First-principles data

formula	space group	method	remark	result
Si2SeS3	Cm	DFT-r2SCAN	signs depend on the cell's orientation	SHG coefficient d11 1.34 pm/V; SHG coefficient d33 0.90 pm/V; SHG coefficient d31 0.52 pm/V; SHG coefficient d32 0.41 pm/V; SHG coefficient d12 0.18 pm/V; SHG coefficient d13 -0.01 pm/V
GaAlN2	P3m1	DFT-r2SCAN	signs depend on the cell's orientation	SHG coefficient d22 1.45 pm/V; SHG coefficient d31 -0.61 pm/V; SHG coefficient d33 -0.40 pm/V
Sr2YAlS5	Cmc2_1	DFT-r2SCAN	signs depend on the cell's orientation	SHG coefficient d32 3.30 pm/V; SHG coefficient d31 -2.76 pm/V; SHG coefficient d33 1.67 pm/V
Mg2InNbN4	Pmn2_1	DFT-r2SCAN	signs depend on the cell's orientation	SHG coefficient d31 7.30 pm/V; SHG coefficient d32 5.23 pm/V; SHG coefficient d33 -4.71 pm/V
La3InS6	P2_12_12	DFT-r2SCAN	signs depend on the cell's orientation	SHG coefficient d14 -1.61 pm/V
Cu3VTe3Se	R3m	DFT-r2SCAN	signs depend on the cell's orientation	SHG coefficient d22 28.8 pm/V; SHG coefficient d31 6.08 pm/V; SHG coefficient d33 4.79 pm/V
Sc3AsO7	C222_1	DFT-r2SCAN	signs depend on the cell's orientation	SHG coefficient d14 0.04 pm/V
Ba4Nb2WO12	R3m	DFT-r2SCAN	signs depend on the cell's orientation	SHG coefficient d33 -3.18 pm/V; SHG coefficient d22 0.73 pm/V; SHG coefficient d31 0.27 pm/V
half-Heusler HfCoBi	F-43m	DFT-r2SCAN	signs depend on the cell's orientation	SHG coefficient d14 -136 pm/V
MgCdSe2	P-4m2	DFT-r2SCAN	signs depend on the cell's orientation	SHG coefficient d31 -12.0 pm/V
Pb3Zr2TiO9	Cm	DFT-r2SCAN	signs depend on the cell's orientation	SHG coefficient d11 -7.14 pm/V; SHG coefficient d13 -6.83 pm/V; SHG coefficient d32 2.74 pm/V; SHG coefficient d12 2.36 pm/V; SHG coefficient d33 1.68 pm/V; SHG coefficient d31 -0.01 pm/V
InAl2F9	P321	DFT-r2SCAN	signs depend on the cell's orientation	SHG coefficient d11 0.21 pm/V
LiSrTa2O6(OH)	Ama2	DFT-r2SCAN	signs depend on the cell's orientation	SHG coefficient d32 -3.21 pm/V; SHG coefficient d33 -3.09 pm/V; SHG coefficient d31 -2.90 pm/V
zinc-blende aluminium arsenide	F-43m	DFT-r2SCAN	signs depend on the cell's orientation	SHG coefficient d14 26.3 pm/V
SrAu2GeSe2S2	C2	DFT-r2SCAN	signs depend on the cell's orientation	SHG coefficient d16 -20.5 pm/V; SHG coefficient d23 13.7 pm/V; SHG coefficient d14 -0.97 pm/V; SHG coefficient d22 0.58 pm/V
calcium hexafluorophosphate	P-4m2	DFT-r2SCAN	signs depend on the cell's orientation	SHG coefficient d31 -0.32 pm/V